PET-OMAD-S+D3(BJ) (machine-learned potential) gives a neutral Al-site vacancy (VAl) in ordered AgAl0.5Ga0.5Te2 (I-4) (32-atom cell, from the pure elements) a formation energy of 2.09 eV.

DFT (LDA) predicts that Ta on the Ti site (TaTi) in ordered Hf0.5Ti0.5GeSi (F222) (1 in 6) has a mean density of states in a window of roughly ±0.4 eV centred on EF of 0.330 states/eV per atom.

DFT (r2SCAN) gives the ordered Hf0.5Ti0.5O2 (100) surface (I-4m2) (5.8 Å film) a mean nearest-neighbor separation of 1.891 Å, a distance between the top and bottom atomic planes of the slab of 4.756 Å and a shortest interatomic contact of 1.746 Å.

DFT (PBEsol) predicts that In2AlP2Sb (P-3m1) (remark: without LO-TO splitting) has a maximum zone-center phonon frequency (no LO-TO splitting) of 275 cm⁻¹.

PW91 gives the ZnMg5O6 (100) surface (C2/m) (9.0 Å film) an electron affinity (EA) of 2.52 eV.

Experiment gives TaN (phase not stated) a work function of 4.3 eV (film, approximate, gate metal). DFT (PBE) predicts that the (11-20) surface of TaN (tantalum nitride) (P-6m2) (8.7 Å film) has a vacuum work function of 4.43 eV.

DFT (LDA) predicts that the Sn4Au (110) surface (Ccce) (8.5 Å film) (remark: doubtful) has a mean density of states in a window of roughly ±0.2 eV centred on EF of 0.444 states/eV per atom.

r²SCAN+rVV10 predicts that a 2D sheet of Sb3In2GaSe6Te3 (remark: doubtful) has an ionisation energy of 4.71 eV.

DFT (PBE) gives the wurtzite indium nitride (11-20) surface (7.2 Å film) a surface energy of 1.25 J/m^2.

rev-vdW-DF2 gives a neutral C interstitial in TaNbS3Se (P3m1) (24-atom cell) a displacement d_max of the most displaced host atom of 0.201 Å.

DFT (PBEsol) predicts that a 2D sheet of ordered PtSe0.5S0.5Te (remark: doubtful: the cell and its end members may not have kept one structure) has a mixing enthalpy ΔH_mix with respect to PtSeTe and PtSTe in the same 2D structure of -1.906 meV atom⁻¹.

DFT (PBEsol) predicts that P on the O site (PO) (site 1 of 4) in orthorhombic lanthanum tantalate (6.25% P) has a net spin magnetic moment per cell of 1 μB and a largest single-site spin moment (m_max) of 0.287 μB.

DFT (PBEsol) gives neutral antisite Ti on the Zr sublattice (TiZr) in TiZrHfN3 (P3m1) (under +1.5% of biaxial strain in the (0001) plane, 24-atom cell) a mean density of states in a window of roughly ±0.4 eV centred on EF of 0.361 states/eV per atom.

PET-OMat-S (machine-learned potential) gives Sb (Fm-3m) a C11 of 46.63 GPa, a C12 of 61.46 GPa and a C44 of 4.58 GPa.

PW91 predicts that the (11-20) surface of CdHgSTe (P3m1) (8.7 Å film) has an electron affinity (EA) of 4.13 eV.

PBE+D3(BJ) predicts that ordered W0.5Mo0.5S1.5Se0.5 (P3m1) has a cell length a of 3.182 Å and a c-axis length of 12.24 Å.